Q: What does LAK on r2SCAN geometries give for an O atom (bonded to 1 In, 1 Ga and 2 Zn at 1.99 to 2.10 Å) in amorphous multicomponent oxide with In, Ga and Zn cations in a mole ratio of 5:1:3 (pristine, quenched model 3) (remark: such values missed their lab check; a learned potential made the glass; the sign means little, as η is near 1)?
A: The ¹⁷O quadrupolar coupling constant C_Q is -2.14 MHz.

Task: estimate the LAK on r2SCAN geometries result for an O atom (bonded to 1 In and 3 Zn; 3.96 Å from the defect) at an O vacancy holding two H (charge +2; as one H on metal and a hydroxyl; the missing O was bonded to 3 In and 1 Zn; nearest metals Zn at 1.7 Å, In at 2.2 Å, In at 2.3 Å, In at 2.5 Å and Zn at 3.0 Å) in amorphous InGaZnO$_4$ (remark: such values missed their lab check; a learned potential made the glass; the sign means little, as η is near 1).
Answer: ¹⁷O quadrupolar coupling constant C_Q 1.28 MHz

Q: What does LAK on r2SCAN geometries give for an O atom (bonded to 3 In and 1 Ga; 2.76 Å from the defect) at interstitial H (charge +1; as a hydroxyl; nearest metals Ga at 2.4 Å, Zn at 2.7 Å, In at 2.7 Å, Ga at 2.8 Å and In at 3.0 Å) in amorphous In-Ga-Zn oxide (In:Ga:Zn = 1:2:1) (remark: such values missed their lab check; a learned potential made the glass; the sign means little, as η is near 1)?
A: The ¹⁷O quadrupolar coupling constant C_Q is -3.03 MHz.

Task: estimate the LAK on r2SCAN geometries result for an O atom (bonded to 3 Ga; 2.59 Å from the defect) at an O vacancy (charge +2; the missing O was bonded to 3 Ga; nearest metals Ga at 2.3 Å, Ga at 2.4 Å, Ga at 2.7 Å, Ga at 3.0 Å and Ga at 3.3 Å) in amorphous Ga$_2$O$_3$ (remark: such values missed their lab check; a learned potential made the glass).
Answer: ¹⁷O quadrupolar coupling constant C_Q 5.01 MHz

Q: What does r2SCAN meta-GGA give for an O atom (bonded to 2 Ga and 2 Zn; 2.66 Å from the defect) at an O vacancy holding one H (charge -1; as H on metal; the missing O was bonded to 3 Ga; nearest metals Ga at 1.8 Å, Ga at 2.0 Å, Ga at 2.3 Å, In at 2.8 Å and Ga at 2.9 Å) in amorphous multicomponent oxide with In, Ga and Zn cations in a mole ratio of 1:4:1 (remark: such values missed their lab check; a learned potential made the glass; metals trap two of the electrons, and in HSE06 such forms are almost never as stable as charge +1; includes a lasting rearrangement of the glass)?
A: The ¹⁷O quadrupolar coupling constant C_Q is -3.33 MHz and the quadrupole asymmetry parameter η is 0.79.

Task: estimate the HSE06 on r2SCAN geometries result for an O atom (bonded to 1 Ga and 3 Zn; 3.05 Å from the defect) at interstitial H (charge -1; as H on metal; nearest metals Ga at 1.6 Å, In at 2.4 Å, Zn at 2.9 Å, Ga at 2.9 Å and Ga at 3.0 Å) in amorphous multicomponent oxide with In, Ga and Zn cations in a mole ratio of 1:3:6 (remark: such values missed their lab check; a learned potential made the glass; usually not the lowest form at this charge).
Answer: ¹⁷O quadrupolar coupling constant C_Q -2.33 MHz

Task: estimate the r2SCAN meta-GGA result for an O atom (bonded to 4 In; 3.29 Å from the defect) at an O vacancy (charge +2; the missing O was bonded to 3 In; nearest metals In at 2.2 Å, In at 2.3 Å, In at 2.3 Å, In at 3.6 Å and In at 3.6 Å) in amorphous In-Ga-O with In:Ga = 3:1 (remark: such values missed their lab check; a learned potential made the glass).
Answer: ¹⁷O quadrupolar coupling constant C_Q 2.42 MHz and quadrupole asymmetry parameter η 0.50

Q: What does HSE06 on r2SCAN geometries give for an O atom (bonded to 3 Ga; 3.73 Å from the defect) at interstitial H (charge +1; as a hydroxyl; nearest metals Ga at 2.5 Å, Ga at 2.5 Å, Zn at 2.5 Å, Zn at 2.5 Å and Ga at 2.6 Å) in amorphous Ga-Zn-O with Ga:Zn = 5:1 (remark: such values missed their lab check; a learned potential made the glass; includes a lasting rearrangement of the glass)?
A: The ¹⁷O quadrupolar coupling constant C_Q is 5.40 MHz.

Q: What does LAK on r2SCAN geometries give for an O atom (bonded to 3 In and 1 Ga; 3.05 Å from the defect) at an O vacancy holding one H (charge -1; as H on metal; the missing O was bonded to 1 In, 1 Ga and 2 Zn; nearest metals In at 1.8 Å, Zn at 2.0 Å, Zn at 2.3 Å, Ga at 2.7 Å and Ga at 3.5 Å) in amorphous multicomponent oxide with In, Ga and Zn cations in a mole ratio of 2:1:1 (remark: such values missed their lab check; a learned potential made the glass; it may ionize in a larger cell; metals trap two of the electrons, and in HSE06 such forms are almost never as stable as charge +1)?
A: The ¹⁷O quadrupolar coupling constant C_Q is -2.65 MHz.

Task: estimate the r2SCAN meta-GGA result for an O atom (bonded to 1 In and 3 Zn at 1.98 to 2.14 Å) in amorphous In-Zn-O with In:Zn = 1:1 (pristine, quenched model 2) (remark: such values missed their lab check; a learned potential made the glass).
Answer: ¹⁷O quadrupolar coupling constant C_Q -2.14 MHz and quadrupole asymmetry parameter η 0.71

Task: estimate the HSE06 on r2SCAN geometries result for an O atom (bonded to 1 In and 3 Zn; 3.27 Å from the defect) at interstitial H (charge +1; as a hydroxyl; nearest metals Zn at 2.5 Å, Zn at 2.5 Å, Zn at 2.5 Å, Zn at 2.6 Å and Zn at 2.7 Å) in amorphous In-Zn-O with In:Zn = 1:3 (remark: such values missed their lab check; a learned potential made the glass).
Answer: ¹⁷O quadrupolar coupling constant C_Q -2.49 MHz

Q: What does r2SCAN meta-GGA give for an O atom (bonded to 2 In and 2 Ga; to 1 In and 2 Ga without the defect; 3.30 Å from the defect) at an O vacancy (charge 0; the missing O was bonded to 2 In and 1 Ga; nearest metals In at 1.8 Å, In at 2.3 Å, Ga at 3.0 Å, Ga at 3.1 Å and Ga at 3.3 Å) in amorphous In-Ga-O with In:Ga = 1:1 (remark: such values missed their lab check; a learned potential made the glass; the sign means little, as η is near 1)?
A: The ¹⁷O quadrupolar coupling constant C_Q is 1.33 MHz and the quadrupole asymmetry parameter η is 0.96.

Q: What does r2SCAN meta-GGA give for an O atom (bonded to 2 In and 2 Zn; 3.27 Å from the defect) at interstitial H (charge +1; as a hydroxyl; nearest metals Zn at 2.3 Å, In at 2.6 Å, In at 2.8 Å, In at 2.9 Å and Zn at 3.2 Å) in amorphous In-Zn-O with In:Zn = 1:2 (remark: such values missed their lab check; a learned potential made the glass)?
A: The ¹⁷O quadrupolar coupling constant C_Q is -1.31 MHz and the quadrupole asymmetry parameter η is 0.61.

Task: estimate the HSE06 on r2SCAN geometries result for an O atom (bonded to 3 Ga at 1.86 to 1.94 Å) in amorphous In-Ga-Zn oxide (In:Ga:Zn = 4:2:3) (defect-free, quenched sample 3) (remark: such values missed their lab check; a learned potential made the glass).
Answer: ¹⁷O quadrupolar coupling constant C_Q 4.60 MHz

Q: What does LAK on r2SCAN geometries give for an O atom (bonded to 1 Ga and 3 Zn at 1.89 to 2.13 Å) in amorphous Ga-Zn-O with Ga:Zn = 1:1 (pristine, quenched model 1) (remark: such values missed their lab check; a learned potential made the glass)?
A: The ¹⁷O quadrupolar coupling constant C_Q is -2.30 MHz.

Task: estimate the LAK on r2SCAN geometries result for an O atom (bonded to 2 In and 1 Ga; 1.69 Å from the defect) at interstitial H (charge -1; as a hydroxyl; nearest metals Zn at 2.3 Å, Ga at 2.4 Å, Zn at 2.7 Å, In at 2.8 Å and Ga at 2.8 Å) in amorphous multicomponent oxide with In, Ga and Zn cations in a mole ratio of 3:1:2 (remark: such values missed their lab check; a learned potential made the glass; it may ionize in a larger cell; metals trap two of the electrons, and in HSE06 such forms are almost never as stable as charge +1; includes a lasting rearrangement of the glass).
Answer: ¹⁷O quadrupolar coupling constant C_Q 4.02 MHz

Q: What does HSE06 on r2SCAN geometries give for an O atom (bonded to 3 In and 1 Zn; 3.29 Å from the defect) at interstitial H (charge -1; as a hydroxyl; nearest metals Ga at 2.4 Å, In at 2.6 Å, In at 2.6 Å, In at 2.6 Å and In at 2.9 Å) in amorphous multicomponent oxide with In, Ga and Zn cations in a mole ratio of 2:2:1 (remark: such values missed their lab check; a learned potential made the glass; it may ionize in a larger cell; metals trap two of the electrons, and in HSE06 such forms are almost never as stable as charge +1)?
A: The ¹⁷O quadrupolar coupling constant C_Q is 2.59 MHz.

Task: estimate the r2SCAN meta-GGA result for an O atom (bonded to 2 In and 2 Zn; 3.61 Å from the defect) at interstitial H (charge +1; as a hydroxyl; nearest metals Zn at 2.2 Å, Zn at 2.5 Å, In at 2.6 Å, In at 2.7 Å and Ga at 2.9 Å) in amorphous In-Ga-Zn oxide (In:Ga:Zn = 5:1:6) (remark: such values missed their lab check; a learned potential made the glass).
Answer: ¹⁷O quadrupolar coupling constant C_Q 2.14 MHz and quadrupole asymmetry parameter η 0.79

Q: What does r2SCAN meta-GGA give for an O atom (bonded to 4 In; 3.29 Å from the defect) at an O vacancy holding two H (charge +2; as one H on metal and a hydroxyl; the missing O was bonded to 4 In; nearest metals In at 2.1 Å, In at 2.5 Å, In at 2.8 Å, In at 2.9 Å and In at 3.5 Å) in amorphous In$_2$O$_3$ (remark: such values missed their lab check; a learned potential made the glass)?
A: The ¹⁷O quadrupolar coupling constant C_Q is -2.25 MHz and the quadrupole asymmetry parameter η is 0.41.

Q: What does HSE06 on r2SCAN geometries give for an O atom (bonded to 4 In at 2.10 to 2.27 Å) in amorphous In-Zn-O with In:Zn = 2:1 (pristine, quenched model 1) (remark: such values missed their lab check; a learned potential made the glass)?
A: The ¹⁷O quadrupolar coupling constant C_Q is -1.96 MHz.

Task: estimate the r2SCAN meta-GGA result for an O atom (bonded to 2 In and 2 Zn; 3.61 Å from the defect) at an O vacancy holding two H (charge +2; as one H on metal and a hydroxyl; the missing O was bonded to 1 In and 3 Zn; nearest metals In at 2.0 Å, Zn at 2.1 Å, Zn at 2.3 Å, Zn at 2.8 Å and Zn at 3.1 Å) in amorphous multicomponent oxide with In, Ga and Zn cations in a mole ratio of 3:1:1 (remark: such values missed their lab check; a learned potential made the glass).
Answer: ¹⁷O quadrupolar coupling constant C_Q -1.47 MHz and quadrupole asymmetry parameter η 0.77

Q: What does r2SCAN with semicore states give for an O atom (bonded to 1 In, 1 Ga and 2 Zn at 1.79 to 2.26 Å) in amorphous In-Ga-Zn oxide (In:Ga:Zn = 3:2:1) (defect-free, quenched sample 1) (remark: such values missed their lab check; a learned potential made the glass; the sign means little, as η is near 1)?
A: The ¹⁷O quadrupolar coupling constant C_Q is -2.50 MHz.

Task: estimate the HSE06 on r2SCAN geometries result for an O atom (bonded to 3 Ga; 2.62 Å from the defect) at an O vacancy holding one H (charge +1; as H on metal; the missing O was bonded to 3 Ga; nearest metals Ga at 1.7 Å, Ga at 2.0 Å, Ga at 2.2 Å, Ga at 3.5 Å and Ga at 3.5 Å) in amorphous multicomponent oxide with In, Ga and Zn cations in a mole ratio of 1:3:2 (remark: such values missed their lab check; a learned potential made the glass).
Answer: ¹⁷O quadrupolar coupling constant C_Q 4.91 MHz